According to rev-vdW-DF2, the band of the Si-O stretch of OH bonded to Si (the higher in wavenumber of 2 such; 2 modes per cell) at the reacting site after the step O-H* + SiMe3(NC4H8) → O-SiMe2(NC4H8)* + CH4 on OH-terminated amorphous SiO<sub>2</sub> (4.1 OH nm⁻²) (lateral cell size 1.5 nm²) (remark: such values missed their lab check in r2SCAN+rVV10; one small patch, and a learned potential made the glass; the product may have lower forms) has a harmonic vibrational frequency (intensity-weighted average) of 974 1/cm.